Computed values

## AsHRb2Sn (P21/m)
B1WC results
calculated band gap: 1.1 eV

## As4Cd2GeSn(100) slab (I-42m), 14.7 Å thick film
HSE06 results
calculated band gap: 0.4 eV

## Bi3Pd4 (I4/mmm)
HSE03 results
calculated band gap: 0.0 eV

## Br6Cs2Mo (Fm-3m), In substitutional on Mo, sublattice concentration 1/4
r2SCAN results
lattice constant a: 10.86 Å
mean distance from the doped site to its 6 nearest neighbours: 2.705 Å
change in volume per atom: 1.262 %

## Rh2Y2Zn(010) slab (C2/c), 10.6 Å thick film
HSEsol results
remark: doubtful: it includes the strain energy of another functional's geometry
surface energy: 1.5 J/m²

## TiCo2NiSi2 (P21/m), neutral C interstitial, 24-atom cell
r2SCAN results
largest shift of a host atom: 0.195 Å

## scheelite-type AsO4Y (I41/a)
AM05 results
remark: doubtful: it includes the strain energy of another functional's geometry
energy of formation: -2.4 eV per atom

## BNbV(100) slab (I4/mmm), 8.2 Å thick film
r2SCAN results
calculated band gap: 0.0 eV

## HfN4Ti2Zr (P4/mmm), Ge substitutional on Ti, sublattice concentration 1/8
r2SCAN results
substitution energy: 5.6 eV

## Ca2Ga4PtZn3 (P-4m2), Zr substitutional on Ca, sublattice concentration 1/8
HSE12s results
density of states within about 0.4 eV of the Fermi level: 0.344 states/eV per atom

## Au2Ag7InSn2 (P3m1), neutral Au vacancy (next to 6 Ag and 6 Au), 48-atom cell
HSEsol results
density of states within about 0.4 eV of the Fermi level: 0.270 states/eV per atom

## HfS2SeSnTe3Zr (Cm)
r2SCAN+D3(BJ) results
density of states within about 0.4 eV of the Fermi level: 0.224 states/eV per atom
shear modulus (Hill average): 15.39 GPa
Young's modulus (Hill average): 38.27 GPa
highest zone-centre vibration of the computed cell: 323.7 cm⁻¹
energy of mixing from HfZr2S2Te3Se and HfSn2S2Te3Se in the P1 structure: -12.87 meV/atom
Poisson's ratio (Hill average): 0.243

## Al12W (Im-3), Si substitutional on Al, sublattice concentration 1/24
r2SCAN+SOC results
density of states within about 0.4 eV of the Fermi level: 0.295 states/eV per atom

## N2SiTi3 (P63/mmc), Ge substitutional on Si, sublattice concentration 1/8
LDA results
remark: doubtful: it includes the strain energy of another functional's geometry
substitution energy: 0.1 eV

## CaO6S2 (R3), free-standing 2D crystal, layer count 2
r2SCAN results
ionization potential: 8.6 eV

## CaLaAgTe3 (P21/m), (010) surface, 8.7 Å film
HLE16 results
remark: doubtful
electron affinity: 5.8 eV

## Ag3Al3Co2(010) slab (Cm), 4.3 Å thick film
HSE03 results
remark: doubtful: it includes the strain energy of another functional's geometry
surface energy: 1.3 J/m²

## Cu2MgZn4(0001) slab (R-3m), 12.4 Å thick film
HISS results
remark: doubtful: it includes the strain energy of another functional's geometry
surface energy: 1.2 J/m²

## MgZr3 (Pmmn), neutral native Mg interstitial, 32 atoms per supercell
HSE06 results
density of states within about 0.4 eV of the Fermi level: 0.719 states/eV per atom

## AgAl2Ti (I-4m2)
PBEsol results
lowest optical phonon at the zone centre (negative if imaginary): 156.2 cm⁻¹

## AtO6RhSr (P312), neutral H at an interstitial site, 27 atoms per supercell
HSE06 results
calculated gap between filled and empty levels: 1.254 eV
net spin moment of the cell: 1 μB
largest spin moment on one atom: 0.356 μB

## Ga2Hf6Ru (P-62m), Ge substitutional on Ga, sublattice concentration 1/6
SCAN+rVV10 results
density of states within about 0.4 eV of the Fermi level: 0.890 states/eV per atom

## LaO2SbY (I4mm), neutral B at an interstitial site, relative to the pure elements, supercell of 25 atoms
SevenNet-l3i5 (machine-learned potential) results
defect formation energy: 1.2 eV

## NbSe8Zn7 (P-4m2), pair in the far arrangement
PBEsol results
shortest distance between the two Nb atoms: 5.667 Å